Simulation summary

With SCAN+rVV10, we obtain for cubic gallium niobate (space group F-43m, No. 216) an average electron effective mass of 0.79 m_0. With LDA (VWN), we obtain for hexagonal HfCoP (space group P-6m2, No. 187) a D(E) averaged from about 0.2 eV below to about 0.2 eV above EF of 0.571 states/eV per atom and a ⟨vF⟩ of 3.855 10⁵ m/s. With SevenNet-0 (machine-learned potential), we obtain for hexagonal SrHOBr (space group P63mc, No. 186) a V/N of 21.0 Å³ per atom. Calculations on Y2PdAg (space group P4/mmm) with PET-OMat-S (machine-learned potential) yield a lowest optical-branch frequency at the BZ center (negative for an imaginary mode) of 78.19 cm^-1. Calculations on monoclinic YAgGe2S4 (space group P2/m, No. 10) with r2SCAN+rVV10+SOC yield a formation energy per atom of -0.87 eV per atom. Calculations on orthorhombic ordered InP0.4As0.4Sb0.2 (space group Imm2, No. 44) with DFT-PBEsol yield a Debye temperature (elastic) of 245.5 K. With DFT-PBEsol, we obtain for cubic K2SBr6 (space group Fm-3m, No. 225) (remark: without LO-TO splitting) a highest-frequency Γ mode without LO–TO splitting of 315 cm^-1. Calculations on L12 CrPd3 with r2SCAN+SOC (remark: not the ground state) yield a D(E) averaged from about 0.2 eV below to about 0.2 eV above EF of 1.370 states/eV per atom, a highest spin magnetic moment among all atomic sites of 3.460 μB and a largest magnitude of the atomic orbital moment μL of 0.041 μB.